HSE06+D3 gives monoclinic SbSeCl [C2/m, no. 12] ((100)-plane biaxial strain: +1%) a calculated band gap of 1.49 eV.

r2SCAN gives Sn2Si7C [R3m] (-0.75% biaxial strain in the (0001) plane) a lattice constant a of 3.837 Å, a lattice constant c of 47.95 Å, a ρ of 3.635 g/cc, a mean distance to the closest neighbouring atom of 2.265 Å, a smallest first-neighbour distance of silicon of 1.899 Å and a maximum distance from Si to its first-shell neighbors of 2.618 Å.

r2SCAN predicts that monoclinic PdAu4Sn [C2/m, no. 12] ((010)-plane biaxial strain: +2.25%) has a mean atomic volume of 18.0 Å³/atom.

HSE06 gives CsCl-type CoSi [Pm-3m] (+0.5% uniaxial strain along [001]) a calculated band gap of 0.00 eV.

HSE06 gives monoclinic ordered AgGaS1.5Te0.5 [C2, no. 5] ((001)-plane biaxial strain: -3%) a maximum distance from Te to its first-shell neighbors of 2.784 Å and an ε_⊥ (normal to the (001) plane) of 3.057 %.

PET-OMat-S (machine-learned potential) gives tetragonal CaNiSi [P4/nmm, no. 129] a mean atomic volume of 18.7 Å³/atom.

r2SCAN predicts that Ga4NAs3 [Pmm2] has a mean atomic volume of 19.4 Å³/atom.

r²SCAN+rVV10 predicts that cubic TiNb [Fd-3m, no. 227] has a mean atomic volume of 17.4 Å³/atom.

HSE06 gives rhombohedral MgCN2 [R-3m, no. 166] ((11-20)-plane biaxial strain: +1%) a calculated band gap of 4.94 eV.

PBEsol gives Cd3Al3Sb2AsSe3 [Cm] an average electron effective mass of 0.08 mₑ.

LDA gives 10H-SiC [P3m1] (+0.5% uniaxial strain along [0001]) an energy relative to the unstrained structure of 0.431 meV atom⁻¹ and a uniaxial stress (tension positive) of 2.729 GPa.

EAM (force field) gives TiTa7 [P4/mmm] (remark: without LO-TO splitting) an ω_max(Γ) of 227 cm⁻¹.

HSE06 gives LuInSe2 [Amm2] a calculated band gap of 0.27 eV.

r2SCAN predicts that tetragonal Cs2HfBr5I [I4mm, no. 107] (uniaxially strained by -2% along [110]) has a lattice constant a of 7.841 Å, a lattice constant c of 11.21 Å, a ρ of 4.679 g/cc, a mean distance to the closest neighbouring atom of 2.932 Å, a smallest first-neighbour distance of hafnium of 2.608 Å and a maximum distance from Hf to its first-shell neighbors of 2.878 Å.

PBEsol predicts that triclinic ordered BaGaTa0.5Nb0.5O5 [P-1, no. 2] has a mean atomic volume of 14.3 Å³/atom.

DD-RSH-CAM gives BaSrTe2 [R3m] a calculated band gap of 2.88 eV.

r2SCAN predicts that tetragonal ZrZnGe2 [P4/nmm, no. 129] has an enthalpy of formation of -0.47 eV/atom.

WC gives tetragonal AlPS4 [I-4, no. 82] an average electron effective mass of 0.91 mₑ.

PBEsol gives In7As3Sb4 [R3m] an enthalpy of formation of -0.10 eV/atom.

r2SCAN gives monoclinic SrSeF6 [C2/m, no. 12] (remark: without LO-TO splitting) an ω_max(Γ) of 569 cm⁻¹.

PET-MAD-S 1.6 (machine-learned potential) gives Ga2B3As3Sb2 [Imm2] (at 16 GPa) (remark: without LO-TO splitting) an ω_max(Γ) of 701 cm⁻¹.

r2SCAN gives cubic In4Co4BiSb3 [P-43m, no. 215] (uniaxially strained by -1% along [110]) (remark: without LO-TO splitting) an ω_max(Γ) of 197 cm⁻¹.

SCAN+rVV10 predicts that tetragonal La2NiZnC [P4/mmm, no. 123] has a mean atomic volume of 20.8 Å³/atom.

SOGGA gives tetragonal Cu4Bi [I4/m, no. 87] an enthalpy of formation of 0.19 eV/atom.

HISS+SOC gives rhombohedral ordered PbGeS1.5Se0.5 [R-3m, no. 166] (using the Pb2Sn2S3Se cell parameters) a calculated band gap of 0.77 eV.

r2SCAN gives AgSnGaF6 [P3] (-1.5% biaxial strain in the (0001) plane) a static k value of 27.5.

HSE12s gives rhombohedral Ga2AlBP4 [R3m, no. 160] ((11-20)-plane biaxial strain: -1.5%) a calculated direct band gap of 1.561 eV.

r2SCAN predicts that monoclinic IrInO4 [P2_1/c, no. 14] has a lowest optical phonon frequency at Γ (imaginary shown as negative) of 101.1 cm⁻¹.

HSE06 gives WMnCrAl [F-43m] (remark: doubtful) a K_0 of 125 GPa.

GW (G0W0@PBEsol) predicts that Li2SrGeSe2S2 [Fmm2] has a calculated direct band gap of 3.124 eV.

r2SCAN predicts that tetragonal BeHgSn2As4 [I-42m, no. 121] has a lowest optical phonon frequency at Γ (imaginary shown as negative) of 46.21 cm⁻¹.

r²SCAN+rVV10 predicts that Zr3SSe3Te2 [P3m1] (remark: without LO-TO splitting) has an ω_max(Γ) of 299 cm⁻¹.